Q: What does DFT-r2SCAN give for CaOCl in C2/m?
A: The atomic volume is 20 Å³ per atom.

Task: estimate the AM05 result for ordered ZrSe<sub>0.5</sub>S<sub>0.5</sub> in Imma.
Answer: atomic volume 19 Å³ per atom

Task: estimate the PET-OMat-S (machine-learned potential) result for La<sub>6</sub>InAgZn<sub>4</sub> in I4/mmm.
Answer: atomic volume 28 Å³ per atom

Task: estimate the HISS result for BaGa<sub>3</sub>Al in I4mm.
Answer: atomic volume 23 Å³ per atom